Simulation summary

| Compound | System | Theory | Remark | O–Hf bond length [Å] | d<sub>min</sub>(H···A) for H-bonds accepted from O [Å] | z coordinate relative to the highest non-hydrogen atom of the slab without adsorbate [Å] |
|---|---|---|---|---|---|---|
| hydroxylated α-cristobalite SiO<sub>2</sub>(101) (single silanols, 4.9 OH/nm²) | O atom (in C6H16HfN2O; bonded to Hf; accepting 2 H bonds from O) of the adsorbed product of the step O-Hf(NEtMe)3* + O → O-HfO(NEtMe)2* + NEtMe (earlier: Hf(NEtMe)4 binds at O-H and loses NEtMe as HNEtMe), coverage 0.61 per nm² | r2SCAN+rVV10 | the product may have lower forms | 1.87 | 1.39 | 1.3 |